First-principles data

compound & symmetry & system & functional & theoretical direct band gap [eV] \\
\hline
Hf$_2$SnSe$_5$Te & #8 & freestanding sheet, 2-layer slab & HSE06+D3 & 1.183 \\
RuSeTe(100) surface & #14 & film thickness 12.3 Å & hybrid DFT (HSE06) & 1.491 \\